Computed values

zinc blende InP (F-43m), H–vacancy defect pair (H_{i}–V_{P}), charge 0, atom: P with 4 In at 2.57 to 2.60 Å, 4.0 Å from the defect | PBEsol ΔSCF on r2SCAN geometries (remark: such values missed their lab check, which had only other elements; one k-point can split like atoms by about 0.3 eV) | P 2p core-level shift (CLS) referenced to the ideal bulk crystal: 0.11 eV
4H-SiC, P–B defect pair (P_{Si}–B_{Si}), 4H polytype, charge 0, on the Si site with 4 C at 1.89 to 1.90 Å and the Si site with 4 C at 1.88 to 1.89 Å, atom: P with 4 C at 1.82 to 1.84 Å, part of the defect | PBEsol ΔSCF on r2SCAN geometries (remark: such values missed their lab check, which had only other elements) | P 2p core-level binding energy shift relative to substitutional P on the Si site in charge state +1: -0.50 eV
alpha-quartz SiO2, O–P defect pair (O_{i}–P_{Si}), charge +1, atom: P with 4 O at 1.52 to 1.58 Å, part of the defect | r2SCAN ΔSCF (remark: such values missed their lab check, which had only other elements) | P 2p core-level binding energy shift relative to substitutional P on the Si site in charge state +1: -0.17 eV | initial-state component of the P 2p XPS chemical shift, referenced to phosphorus substituting for silicon in the +1 charge state: -0.07 eV | final-state component of the P 2p CLS (vs. P_Si with q = +1): -0.10 eV